Simulation summary

| Compound | Symmetry | Functional | Volume [Å³/atom] |
|---|---|---|---|
| Ti4Si2CN | P-3m1, trigonal | GGA-PBEsol | 12.3 |